{"compound": "Sr4N2HBr", "space_group": "R-3m, rhombohedral", "method": "r²SCAN", "avg. on-site spring constant k of Sr [N/m]": 98, "avg. on-site spring constant k of N [N/m]": 90, "avg. on-site spring constant k of H [N/m]": 22, "avg. on-site spring constant k of Br [N/m]": 49}
{"compound": "ZnAl2Se2S2", "space_group": "C2, monoclinic", "method": "r²SCAN", "mean longitudinal optical phonon energy [meV]": 42}
{"compound": "CuGa2AsTe2", "space_group": "I-4m2, tetragonal", "method": "r2SCAN+rVV10 and r2SCAN", "remark": "signs depend on the cell's orientation", "piezoelectric modulus d15 [pC/N]": -3.3, "piezoelectric modulus d31 [pC/N]": -1.6}
{"compound": "CuRhSiS4", "space_group": "Imma, orthorhombic", "system": "for T = 600 K", "method": "r²SCAN", "frequency at which the normalised accumulated lattice thermal conductivity reaches 50% [cm-1]": 58, "frequency at which the normalised accumulated lattice thermal conductivity reaches 90% [cm-1]": 174}
{"compound": "CuMg2GaS4", "space_group": "I-42m, tetragonal", "method": "r²SCAN", "highest polar LO phonon frequency [cm-1]": 424}
{"compound": "CsNaTe", "space_group": "P4/nmm", "system": "holes", "method": "HSE06+SOC", "maximum power factor divided by relaxation time at 300 K [×10¹⁰ W/(m K² s)]": 3.8, "maximum power factor divided by relaxation time at 600 K [×10¹⁰ W/(m K² s)]": 8.4, "maximum power factor divided by relaxation time at 900 K [×10¹⁰ W/(m K² s)]": 16}
{"compound": "Cs3BiSe3", "space_group": "P213", "method": "r2SCAN+rVV10", "maximum phonon wavenumber [cm-1]": 198, "maximum longitudinal phonon frequency at the Gamma point [cm-1]": 198, "mean phonon frequency [cm-1]": 81, "equivalent Debye temperature for the first phonon frequency moment [K]": 155, "largest frequency gap in the phonon band structure [cm-1]": 52, "zero-point energy (ZPE) [meV per atom]": 15.0}
{"compound": "tetracalcium phosphate (Ca4O(PO4)2)", "method": "r²SCAN", "remark": "signs depend on the cell's orientation", "piezoelectric stress constant (e14) [C/m2]": 0.07, "piezoelectric stress constant (e16) [C/m2]": -0.17, "piezoelectric stress constant (e21) [C/m2]": -0.14, "piezoelectric stress constant (e22) [C/m2]": 0.03, "piezoelectric stress constant (e23) [C/m2]": 0.00, "piezoelectric stress constant (e25) [C/m2]": -0.05}
{"compound": "NbS2F2", "space_group": "P-1, triclinic", "system": "for T = 300 K", "method": "r2SCAN+rVV10", "intragrain lattice thermal conductivity along a for a grain size of 100 nm [W/m·K]": 8.2, "phonon thermal conductivity in the b direction inside one 100 nm grain [W/m·K]": 12, "intragranular κ_lat along the c axis (grain size 100 nm) [W/m·K]": 3.0}
{"compound": "SrTaO3", "space_group": "Pnma, orthorhombic", "system": "for T = 600 K", "method": "r²SCAN", "frequency at which the normalised accumulated lattice thermal conductivity reaches 50% [cm-1]": 142, "frequency at which the normalised accumulated lattice thermal conductivity reaches 90% [cm-1]": 403}
{"compound": "MoFe2B4", "space_group": "Immm, orthorhombic", "method": "r²SCAN", "rms displacement u_rms of Mo along [100] at T = 298 K [angstrom]": 0.044, "root-mean-square displacement of molybdenum atoms along b at 298 K [angstrom]": 0.048, "square root of the c-axis mean-square displacement (MSD) of Mo at 298 K [angstrom]": 0.048, "rms displacement u_rms of Fe along [100] at T = 298 K [angstrom]": 0.063, "root-mean-square displacement of iron atoms along b at 298 K [angstrom]": 0.057, "square root of the c-axis mean-square displacement (MSD) of Fe at 298 K [angstrom]": 0.051}
{"compound": "Hf2ZrPd4Sb4", "space_group": "I-42m", "system": "electrons", "method": "HSE06+SOC", "maximum PF/τ at 300 K with a Seebeck coefficient of at least 100 μV/K in magnitude [×10¹⁰ W/(m K² s)]": 16}